First-principles data

(0001) surface of β-Si3N4 bearing 6.0 NH2 and 6.0 NH per square nanometer, band of the antisymmetric stretch of H bonded to two B (one mode per cell) at the reacting site after the step N-H* + B2H6 → N-B2H5* + H2, 1.5 nm² surface cell by r2SCAN+rVV10 (remark: not checked against measurements; the product may have lower forms) → absolute IR intensity A per cell (E-field perpendicular to the surface) 1.5 km/mol
the gas-phase ion-pair formation e⁻ + SiCl2(SMe) → SiCl2⁻ + SMe⁺ (rearranged) + e⁻ by B2GP-PLYP-D3(BJ)//ωB97X-D3(BJ) (remark: not checked against measurements) → thermodynamic threshold energy at 0 K 8.69 eV
Ni (Fm-3m, #225), unsupported 1.84-nm-thick nanosheet with (110) faces, made, 15-layer slab at 300 K, current in the [001] direction by RPBE on rescaled PBEsol geometries (remark: not checked against measurements) → conductance per unit width in the ballistic limit 30.7 G₀/nm, area-specific ballistic conductance G_bal/A 1.26 ×10¹⁵ S/m², Sharvin conductance per unit area relative to the bulk value 0.716, σ/σ_bulk in the constant relaxation time approximation with τ = τ_bulk 0.662, percentage of ballistic conductance carried by majority-spin electrons 33 %
the reaction Ir(EtCp)(chd)* → Ir(chd)* + (EtCp)* on Ir(211) precovered with 7.7 NH per nm², 1.82 nm² cell, chd: 1,3-cyclohexadiene by optB88-vdW//rev-vdW-DF2 (remark: the same calculation in rev-vdW-DF2 missed its lab check on clean surfaces' barriers; an adsorbate's ring lies on the surface, and has nearly left its metal) → activation energy from the adsorbed reactant 0.42 eV
amorphous indium gallium zinc oxide with an atomic ratio of In:Ga:Zn = 1:4:1, Zn atom (bonded to 4 O; 2.88 Å from the defect) at an O vacancy holding two H (charge 0; as two H on metals; the missing O was bonded to 3 Ga; nearest metals Ga at 2.1 Å, Ga at 2.3 Å, Ga at 2.9 Å, Zn at 3.0 Å and Ga at 3.2 Å) by LAK on r2SCAN geometries (remark: such values missed their lab check; a learned potential made the glass; includes a lasting rearrangement of the glass) → C_Q (e²qQ/h) of ⁶⁷Zn 8.9 MHz
non-crystalline In-Ga oxide of metal composition In:Ga = 1:2, O atom (of a hydroxyl; neighbours Ga at 1.96 Å (which has 5 O), In at 2.23 Å (6 O); H at 0.971 Å; 0.97 Å from the defect) at interstitial H (charge +1; as a hydroxyl; nearest metals Ga at 2.5 Å, Ga at 2.7 Å, Ga at 2.7 Å, In at 2.7 Å and Ga at 3.3 Å) by r2SCAN (remark: not checked against measurements; a learned potential made the glass; without the cell's charged background, about 0.2 eV higher per unit of positive charge; with the core hole its sign may differ) → initial-state contribution to the O 1s binding energy shift from the average over O atoms in the defect-free film 0.53 eV, ΔEB(O 1s, initial state) with respect to the same site in the defect-free cell 0.92 eV
alpha-Al2O3, Ga_{Al}–Ca_{Al} complex, charge 0, spin 1/2, about C1 symmetry, nucleus: Al with 6 O at 1.84 to 1.95 Å, 1.95 Å from the atom with the most spin by HSE06 (remark: the isotropic part lacks core polarization) → principal ²⁷Al hyperfine coupling of smallest magnitude -7.37 MHz, aluminum-27 A-tensor principal value ranked second by magnitude -13.9 MHz, aluminum-27 A-tensor principal value with the largest magnitude -14.0 MHz
reaction SiI* → I* + Si* on Si/Ti-terminated Ti5Si3(0001) by optB88-vdW//rev-vdW-DF2 (remark: not checked against measurements; the program warned about an electronic state) → reaction energy at infinite separation of the adsorbed species -1.38 eV
Hf0.5Zr0.5O2:Y,Mo (12.5 and 6.25 cat%, respectively) in the monoclinic P21/c phase, zero pressure, one Hf13Zr13Y4Mo2O64 SQS by HSE06 on r2SCAN+rVV10 geometries (remark: not checked against measurements) → energy of the highest filled state with respect to the polar Pca2_1 phase's, with the anions as the alignment reference 0.04 eV, conduction band minimum relative to that of the polar Pca21 phase (aligned at the anions) -0.03 eV
Rh_6 on hydroxylated monoclinic HfO2(-111) (2.3 terminal, 2.3 bridging OH per nm²), lowest total energy among the structures sampled, no cluster-surface reaction by HSE06+D3(BJ)//r2SCAN+rVV10 (remark: the same calculation in r2SCAN+rVV10 missed its lab check; may include a change of the surface itself) → binding energy per atom relative to isolated adatoms (positive = bound) 0.59 eV
bare Pt(111), ordered monolayer of the amine C18H39N (R-NH2 → RNH2*, R = octadecyl), 3.75 molecules per nm², 1 per cell by BEEF-vdW on rev-vdW-DF2 geometries (remark: not checked against measurements) → ΔE_rxn per molecule (vs uncoated surface + gas, negative if favourable) -1.86 eV, work function Φ of the uncoated substrate 5.93 eV
O diffusion along the Σ13 (431)[-111] symmetric tilt grain boundary in fcc Cu by PBEsol (remark: the same calculation in r2SCAN missed its lab check) → total activation energy for diffusion along [-111] 0.63 eV, total activation energy for diffusion along [2-57] 1.08 eV, minimum activation energy over directions, referenced to bulk diffusion 0.06 eV, activation energy in the easiest direction minus the bulk value, plus the segregation energy -1.19 eV
one F atom on suspended graphene with a hexagonal hexavacancy whose 6 edge carbons are substituted with O by r2SCAN+rVV10 (remark: not checked against measurements; roughly relaxed, and needn't be a minimum or a saddle) → energy with respect to the isolated atom, constrained at the neck of the widest channel -0.56 eV
clean Si(100)-p(2×2) asymmetric-dimer surface after addition of 10.2 Cl/nm², one impact of a neutral 15 eV Ar atom, perpendicular incidence, impact site 0.1 Å from the centre of the largest hollow among the top atoms, path missing Cl (1.1 Å below the top) by 0.29 Å and Si (3.0 Å below the top) by 0.60 Å, slab temperature 0 K, at the time of peak projectile force by r2SCAN (remark: not checked against measurements; one trajectory, not a mean) → potential energy referenced to the undisturbed surface and a distant projectile 8.17 eV
wurtzite GaN (P63mc), In on Ga's site next to Si on Ga's site, charge +1, C1 symmetry, local vibrational mode: the 3rd highest of 7, mainly a stretch of N-Si by r2SCAN (remark: may lie within the host's longitudinal optical band) → modal KE fraction (N neighbour, 1.78 Å from defect Si) 0.60, proportion of the vibrational mode's kinetic energy localised on the silicon of the defect 0.15, modal KE fraction (N neighbour, 1.77 Å from defect Si) 0.04
P at the coincidence interface of Mo(110) with N-terminated wurtzite AlN(000-1), one solute atom per 0.84 nm², matched at 6:5 surface cells, rotated by 19.5°, AlN strained by 1.4% and -0.6% by RPBE (remark: the same calculation in r2SCAN missed its lab check; an idealized interface, with no sites tried inside the AlN; includes a transfer of charge that parted faces wouldn't have) → effect of solute on work of separation, per solute atom, Rice-Wang (positive = cohesion-enhancing, negative = embrittling), AlN-side fracture surface carrying the solute -1.81 eV
pseudomorphic Al0.25Ga0.75N/GaN(0001), Al atom (bonded to 3 N at 1.86 Å; 2.1 Å from the defect's centre; 4.0 Å into the Al0.25Ga0.75N from the interface at the Ga face (0001) of GaN) at an N vacancy (charge +1; 6.1 Å into the Al0.25Ga0.75N from the interface at the Ga face (0001) of GaN) in a stack by HSE06 (remark: one small model of the interface; the alloy is an ordered stand-in) → ground-state intrinsic atomic orbital (IAO) charge on the aluminum atom 1.00 e
oxidation of a model Si(100) site by H2SO5 in water (Si-Si bond of Si(OH)2-Si, edge of a Si10 cage with H caps), 3 extra waters included explicitly, relative to the preassociated etchant at 1 M, multistep oxidation path by LC-ωPBE-D3(BJ)/SMD//B3LYP-D4 (remark: this method missed its lab check; the change with temperature is unreliable) → log10 of the pseudo-first-order Eyring rate constant per bond in s⁻¹ at 80 °C and 1 mol/L preassociated etchant -3.1, log10 of the pseudo-first-order Eyring rate constant per bond in s⁻¹ at 130 °C and 1 mol/L preassociated etchant -2.5
clean (110) surface of molybdenum, band of the rock of CH3 bonded to Si (mixed with the rock of CH3 bonded to Mo and Si; the higher in wavenumber of 2 such; one mode per cell) at the reacting site after the step SiHMe3 → SiMe3* + H*, 1.1 nm² surface cell by r2SCAN+rVV10 (remark: the product may have lower forms) → share of the assigned vibration in the band 59 %
gaseous Rh(Me-amd), name: (N,N'-dimethylacetamidinato)rhodium by binary-encounter-Bethe (BEB) theory on G0W0 levels//ωB97X-D3(BJ) (remark: not checked against measurements; a ground state's spin is unsure) → total electron impact ionisation cross-section at 8 eV 0.882 Å², total electron impact ionisation cross-section at 10 eV 2.61 Å², total electron impact ionisation cross-section at 12 eV 4.43 Å², total electron impact ionisation cross-section at 15 eV 7.34 Å², total electron impact ionisation cross-section at 20 eV 12.6 Å², total electron impact ionisation cross-section at 30 eV 19.6 Å²
amorphous In-Zn oxide (In:Zn = 2:1), O atom (bonded to 2 In and 1 Zn; to 3 In without the defect; 2.48 Å from the defect) at an O vacancy (charge +2; the missing O was bonded to 2 In and 2 Zn; nearest metals Zn at 2.0 Å, In at 2.2 Å, Zn at 2.3 Å, In at 2.4 Å and In at 3.6 Å) by r2SCAN (remark: not checked against measurements; a learned potential made the glass; includes a lasting rearrangement of the glass; without the cell's charged background, about 0.2 eV higher per unit of positive charge; with the core hole its sign may differ) → initial-state contribution to the O 1s binding energy shift from the average over O atoms in the defect-free film -0.24 eV, ΔEB(O 1s, initial state) with respect to the same site in the defect-free cell -0.45 eV
CaF2 (Fm-3m), O on F's site next to Y on Ca's site, charge +1, Cs symmetry, local vibrational mode: the only one by r2SCAN (remark: may lie within the host's longitudinal optical band) → harmonic wavenumber ν̃ 455 cm^-1, harmonic wavenumber after ¹⁶O → ¹⁸O isotopic substitution of the defect's oxygen 449 cm^-1
NbSi2 (P6222, #180), Cr_{Nb}, chemical-potential range limited by precipitation of the pure elements or by vacancies forming spontaneously, without other compounds as competing phases by PBEsol on r2SCAN geometries (remark: not checked against measurements) → defect formation energy of dissolved Cr, Nb-rich chemical potentials, bulk Cr reference 1.29 eV, defect formation energy of dissolved Cr, Si-rich chemical potentials, bulk Cr reference -0.69 eV
ceria (CeO2), Mn atom occupying a Ce lattice site, in the growth that favours it most, with chemical potentials relative to the elements of -4 eV for Mn and -8.97 eV for Ce by r2SCAN with HSE06 band edges (remark: not checked against measurements) → E_form at the VBM (q = +3) -0.35 eV, E_form at the VBM (q = +2) 0.40 eV, E_form at the VBM (q = +1) 1.37 eV, E_form at the VBM (q = 0) 3.03 eV, E_form at the VBM (q = -1) 4.42 eV, ΔHf (EF = E_VBM + Eg/2) 2.61 eV
amorphous Ga-Zn oxide (Ga:Zn = 2:1), H atom (of a hydroxyl; nearest O at 0.966 and 2.19 Å; its O has Ga at 1.88 Å (which has 5 O), Zn at 2.09 Å (5 O)) at interstitial H (charge -1; as a hydroxyl; nearest metals Ga at 2.4 Å, Zn at 2.7 Å, Ga at 2.7 Å, Ga at 3.0 Å and Zn at 3.1 Å) by HSE06 on r2SCAN geometries (remark: such values missed their lab check, which had only other elements; a learned potential made the glass; metals trap two of the electrons) → ²H quadrupole coupling C_Q (eQV_zz/h) 0.298 MHz, EFG asymmetry parameter η 0.03
NiF2(110), reaction Ni* + F* + Si(CH3)3(OCH3)(g) → Ni(OCH3)* + SiF(CH3)3(g) at a top Ni atom (originally bonded to 5 F), 1.20 nm² supercell by rev-vdW-DF2//r2SCAN+rVV10 (remark: not checked against measurements) → reaction energy of ligand uptake -0.73 eV
EtSH adsorbed on fluorinated rutile GeO2(110), with 5.6 terminal F and 5.6 bridging F per nm², molecular adsorption, coverage 0.93 nm⁻² by r2SCAN+rVV10 (remark: the gap nearly closes, so it's sensitive to the cell and method) → nonlocal vdW term of the adsorption energy -0.26 eV
NbN (P-6m2), dissolved Cr, rich limits set by the pure elements or spontaneous vacancies, ignoring other compounds by PBEsol on r2SCAN geometries (remark: not checked against measurements) → Nb-rich equilibrium activation enthalpy of interstitial diffusion, with its most stable site as the zero of energy 8.63 eV, N-rich equilibrium activation enthalpy of interstitial diffusion, with its most stable site as the zero of energy 11.29 eV
amorphous In-Ga-Zn oxide (In:Ga:Zn = 1:1:4), Zn atom (bonded to 5 O; 2.65 Å from the defect) at interstitial H (charge +1; as a hydroxyl; nearest metals Zn at 2.4 Å, Zn at 2.4 Å, Zn at 2.5 Å, Zn at 2.7 Å and In at 2.7 Å) by r2SCAN (remark: not checked against measurements; a learned potential made the glass; without the cell's charged background, about 0.2 eV higher per unit of positive charge; with the core hole its sign may differ) → initial-state contribution to the Zn 1s binding energy shift from the average over Zn atoms in the defect-free film -0.35 eV, ΔEB(Zn 1s, initial state) with respect to the same site in the defect-free cell -0.12 eV
α-cristobalite SiO2(101) surface with 4.9 single silanol groups per nm², band of the Hf-O stretch of OH bonded to Hf (the lower in wavenumber of 2 such; one mode per cell) at the reacting site after the step O-HfCl2(OH)* + H2O → O-HfCl(OH)2* + HCl (earlier: HfCl4 binds at O-H and loses Cl as HCl, then H2O replaces the grafted group's Cl with OH, releasing HCl), 1.6 nm² surface cell by PBEsol (remark: such values missed their lab check in r2SCAN+rVV10; the product may have lower forms) → band position (harmonic approximation) 552 cm^-1
the aqueous equilibrium [WO2(C2H3O2)(OH)(H2O)2] + C2H4O2 ⇌ [WO2(C2H4O2)2(OH)2] + H2O, ligand, in any protonation state: acetate by PBE0-D3(BJ)/SMD//B3LYP-D4 with no outer waters (remark: not checked against measurements, and ωB97M-V/SMD's mean absolute error on binding constants is 9.3 log units) → decimal logarithm of the equilibrium constant K at 25 °C -1.0
single Fe adatom at a close-packed step of fcc Co(100) by r2SCAN+rVV10 → step attachment energy at the ascending step edge, relative to the terrace (negative if bound to the step) -0.748 eV